Simulation summary

GaZn2LiO4 in I-42m
functional: SevenNet-l3i5 (machine-learned potential)
lowest Γ-point phonon frequency excluding acoustic modes (imaginary reported as negative): 145.3 1/cm

AgCuAl in P-3m1
functional: DFT (PBEsol)
lowest Γ-point phonon frequency excluding acoustic modes (imaginary reported as negative): 70.82 1/cm

PbCl2 in P21/m, +1% biaxial strain in the (100) plane
functional: DFT (PBEsol)
lowest Γ-point phonon frequency excluding acoustic modes (imaginary reported as negative): 40.19 1/cm

PtPdTi6 in Pm-3, +2.25% biaxial strain in the (110) plane
functional: HISS
lowest Γ-point phonon frequency excluding acoustic modes (imaginary reported as negative): 121.8 1/cm